Computed values

(100) KPdH surface (Cmcm, no. 63), 10.9 Å thick by HSE06 -> E<sub>vac</sub> − E<sub>VBM</sub> 3.74 eV
SrP2 (P21/c), (001) surface, 5.9 Å film by HSE06 -> E<sub>vac</sub> − E<sub>VBM</sub> 3.91 eV
gallium(II) selenide (GaSe), free-standing 2D crystal by r2SCAN -> E<sub>vac</sub> − E<sub>VBM</sub> 6.00 eV
MgCuAs, (11-20)-oriented film, approximately 8 Å thick, indexed in the unit cell of the ordered structure by PBEsol -> E<sub>vac</sub> − E<sub>VBM</sub> 4.41 eV
(100) SnTaO<sub>3</sub> surface (C2, no. 5), 10.3 Å thick by r2SCAN+D3(BJ)-ATM -> E<sub>vac</sub> − E<sub>VBM</sub> 5.84 eV
ZrBrCl, free-standing 2D crystal by HSE06 -> E<sub>vac</sub> − E<sub>VBM</sub> 4.79 eV
(010) MgY<sub>2</sub>F<sub>8</sub> surface (C2/m, no. 12), 10.5 Å thick by vdW-DF-cx -> E<sub>vac</sub> − E<sub>VBM</sub> 8.18 eV
(010) CuHg<sub>2</sub>InSe<sub>4</sub> surface (Cm, no. 8), 8.4 Å thick by r2SCAN -> E<sub>vac</sub> − E<sub>VBM</sub> 5.18 eV
CsCNSe (Pnma), (010) surface, 12.7 Å film by HSE12 -> E<sub>vac</sub> − E<sub>VBM</sub> 5.94 eV
(010) BeZn<sub>3</sub>SeTe<sub>3</sub> surface (Cm, no. 8), 8.3 Å thick by HSE06 -> E<sub>vac</sub> − E<sub>VBM</sub> 5.91 eV
Sn<sub>2</sub>PtSe<sub>6</sub> (P-31m, no. 162), free-standing 2D crystal, 4 monolayers by optB88-vdW -> E<sub>vac</sub> − E<sub>VBM</sub> 5.83 eV
ZrS<sub>2</sub>Br<sub>2</sub>, neutral S-on-Br antisite in a sheet, 30-atom supercell by HISS (remark: doubtful) -> E<sub>vac</sub> − E<sub>VBM</sub> 7.12 eV
cesium hexafluoroaurate (CsAuF<sub>6</sub>) (R-3m, no. 166), (11-20) surface, 12.1 Å thick by r2SCAN+rVV10 -> E<sub>vac</sub> − E<sub>VBM</sub> 9.14 eV
(100) Cd<sub>3</sub>Zn<sub>2</sub>S<sub>5</sub> surface (C2, no. 5), 13.4 Å thick by r2SCAN+D4 -> E<sub>vac</sub> − E<sub>VBM</sub> 6.24 eV
PbClI (P3m1, no. 156), free-standing 2D crystal, 1 layer thick by MS0 (remark: doubtful) -> E<sub>vac</sub> − E<sub>VBM</sub> 6.91 eV
(010) In<sub>4</sub>GaPSb<sub>4</sub> surface (Cm, no. 8), 8.9 Å thick by HSE06 -> E<sub>vac</sub> − E<sub>VBM</sub> 5.05 eV
(001) CaZnO<sub>2</sub> surface (Pnma, no. 62), 5.3 Å thick by r2SCAN -> E<sub>vac</sub> − E<sub>VBM</sub> 5.87 eV
WMo<sub>2</sub>Se<sub>6</sub>, free-standing 2D crystal by LAK -> E<sub>vac</sub> − E<sub>VBM</sub> 5.38 eV
MgHfPt2Sb2 (I-42d), (110) surface, 4.5 Å film by HISS -> E<sub>vac</sub> − E<sub>VBM</sub> 4.30 eV
CaTl2Br4 (C2/m), (100) surface, 12.2 Å film by LDA -> E<sub>vac</sub> − E<sub>VBM</sub> 6.54 eV
potassium zirconium fluoride (K<sub>2</sub>ZrF<sub>6</sub>) (C2/c, no. 15), (110) surface, 11.3 Å thick by HSE06 -> E<sub>vac</sub> − E<sub>VBM</sub> 8.63 eV
(100) Cd<sub>5</sub>S<sub>3</sub>SeTe surface (Imm2, no. 44), 8.5 Å thick by HSE06 -> E<sub>vac</sub> − E<sub>VBM</sub> 5.78 eV
(010) ScBi<sub>3</sub>O<sub>6</sub> surface (P2<sub>1</sub>/c, no. 14), 9.2 Å thick by PBEsol -> E<sub>vac</sub> − E<sub>VBM</sub> 5.37 eV
CdSbO<sub>2</sub>F (P2<sub>1</sub>/m, no. 11), free-standing 2D crystal, 2 monolayers by r2SCAN+D3(BJ) -> E<sub>vac</sub> − E<sub>VBM</sub> 6.44 eV
BeZn2STe2 (P63mc), (10-10) surface, 6.9 Å film by HSE12+SOC -> E<sub>vac</sub> − E<sub>VBM</sub> 5.69 eV
(001) Sr<sub>2</sub>SiF<sub>8</sub> surface (C2/m, no. 12), 8.7 Å thick by r2SCAN -> E<sub>vac</sub> − E<sub>VBM</sub> 6.55 eV
(110) ScCuSnS<sub>3</sub> surface (Cmc2<sub>1</sub>, no. 36), 7.2 Å thick by TM -> E<sub>vac</sub> − E<sub>VBM</sub> 5.00 eV
(010) Bi<sub>3</sub>AsS<sub>3</sub> surface (P2<sub>1</sub>/m, no. 11), 4.1 Å thick by HISS -> E<sub>vac</sub> − E<sub>VBM</sub> 5.80 eV
Ra2GeO4 (I4/mmm), (001) surface, 13.3 Å film by r2SCAN -> E<sub>vac</sub> − E<sub>VBM</sub> 2.81 eV
YbAuSb, (10-10) film, about 8 Å thick, with Cu for the outermost Au by r2SCAN (remark: 4f levels left out) -> E<sub>vac</sub> − E<sub>VBM</sub> 4.42 eV
lead zirconium oxide (PbZrO<sub>3</sub>) (P2<sub>1</sub>/c, no. 14), (001) surface, 11.3 Å thick by PBEsol -> E<sub>vac</sub> − E<sub>VBM</sub> 5.69 eV
lanthanum vanadate (LaVO<sub>4</sub>) (P4/nbm, no. 125), (100) surface, 8.6 Å thick by LDA -> E<sub>vac</sub> − E<sub>VBM</sub> 7.20 eV